Computed values

According to transition-state theory on ωB97M-V//r2SCAN+rVV10 (no better than guessing on published processes), the initial uptake of bis(ethylcyclopentadienyl)ruthenium after the inhibitor (dimethylamino)trimethylsilane (100 Pa; a full layer wherever it stays) on Si(100)-(2×1), with one OH and one H on each dimer, and every OH on the same side of the row versus methylated amorphous SiO2 (a model of SiOCH), with 2.8 Si-CH3 and 1.4 OH per nm² (precursor at 10 Pa) (remark: r2SCAN+rVV10 missed its lab check on sticking probabilities; first steps on ideal surfaces, not a film's selectivity; one patch of a glass that a learned potential made; the slab may have a lower form; this approach missed its lab check on selectivity; uptake on hydroxylated Si may be too low) has a log10 of the uptake rate on hydroxylated Si over that on SiOCH (150 °C) of -50.8, a log10 of the uptake rate on hydroxylated Si over that on SiOCH (250 °C) of -41.8 and a log10 of the uptake rate on hydroxylated Si over that on SiOCH (350 °C) of -35.4. According to HSE06 on r2SCAN geometries, the coherent twin boundary on (111) in ZnTe (space group F-43m) (a rotation twin, under 2% tensile biaxial strain in the plane, repeated every 35 Å) (remark: not checked against measurements; a shift away from the gap comes only from the repetition) has a calculated narrowing of the energy gap E$_g$ of -0.012 eV, a ΔE$_v$ relative to the perfect crystal of -0.006 eV and a CBM shift relative to the perfect crystal of 0.006 eV. According to scalar-relativistic MP2, an isolated pair of neutral Cl atoms (lowest electronic state found, classical scattering by the repulsive part of the potential, by centre-of-mass energy) (remark: not checked against measurements; less sure, as one determinant describes the pair poorly) has a momentum-transport cross section for collisions at 3000 eV of 0.356 Å². According to r2SCAN+rVV10, the reaction Si-O + H2O → Si-OH + H-O of one molecule with one Si-O bond in low-density amorphous form of SiO$_2$ (at one 1.61 Å bond picked as typical, with the attacked Si bonded to 4 O, and the leaving O to 2 Si at an angle of 146° to the bond) (remark: the glass is a bond-switching model) has a change in zero-point energy on forming the prereaction complex from the gas-phase molecule and the empty glass of 0.05 eV, a ZPE correction to the TS energy (relative to the gas-phase molecule and the empty glass) of 0.02 eV and a ΔE$_{ZPE}$ for the reaction (starting from the free gas and the empty glass) of 0.09 eV. According to r2SCAN+rVV10 on rescaled PBEsol geometries, tin as a solute on the (0001) face of ruthenium metal (space group P6$_3$/mmc, no. 194) (unreconstructed, with the B step (close-packed, with a triangular microfacet), on the vicinal (01-19) surface with terraces 10.5 Å wide on average, between A and B steps in turn, one Sn per 8.1 Å of step, relative to Sn in place of a top-layer Ru atom in the terrace's middle) (remark: not checked against measurements) has a substitutional site energy at a step-edge Ru position of -0.34 eV, a site energy for substitution of a top-layer Ru atom at the foot of the step of 1.60 eV, a site energy as a step-attached adatom (extra Ru atom referenced to the bulk) of 0.07 eV and an energy of the terrace adatom site, with the extra Ru atom at its bulk chemical potential of 0.78 eV. According to HSE06 on r2SCAN+rVV10 geometries, perovskite-type SrHfO$_3$ co-doped on the Hf sublattice with 1 Al and 1 Nb per 8 formula units (lowest arrangement found, stress-free, space group P-1) (remark: not checked against measurements) has a calculated band-gap energy of 4.44 eV. According to PBEsol at r2SCAN's lattice, substitutional C next to N in an interstitial position (C$_\text{Si}$–N$_\text{i}$) in silicon (charge 0, C1 symmetry, local vibrational mode: the 3rd highest of 5, mainly a stretch of Si-C) has a harmonic vibrational frequency (64-site supercell, single k-point) of 660 cm⁻¹. According to r2SCAN on HSE06 geometries, N in an interstitial position (N$_\text{i}$) in m-hafnium dioxide (charge +2, spin 1/2, about C1 symmetry, nucleus: Hf with 7 O at 2.03 to 2.26 Å and 1 N at 2.93 Å, 2.93 Å from the atom with the most spin) (remark: the isotropic part lacks core polarization) has an A$_{iso}$(¹⁷⁷Hf) of 22.6 MHz and an axial part (A∥ − A$_{iso}$)/2 of the ¹⁷⁷Hf hyperfine tensor of 1.64 MHz.